Crystal  System  Functional  Remark  Phonon thermal conductivity k$_{ph}$ at room temperature for a Casimir length of 20 nm [W m⁻¹ K⁻¹]  Phonon thermal conductivity k$_{ph}$ at room temperature for a Casimir length of 100 nm [W m⁻¹ K⁻¹]  Phonon thermal conductivity k$_{ph}$ at room temperature for a Casimir length of 1000 nm [W m⁻¹ K⁻¹]
4H-SiC  Sn substituting for C, 4H polytype, hexagonal (h) C site, neutral, 1e20 defects/cm³, averaged over directions  r²SCAN + T-matrix and Boltzmann transport  this method missed its lab check  23.7  48.2  76.4